{"compound": "Ga1 La5 Se4", "space_group": "I4/m", "system": "(1 0 0) facet, 19.2 Å thick layer", "method": "r²SCAN+D4", "work function [eV]": 2.5}
{"compound": "Ba1 Ca1 In1 Zn1", "space_group": "F-43m", "system": "(1 1 0) facet, 8.3 Å thick layer", "method": "r2SCAN", "work function [eV]": 2.9}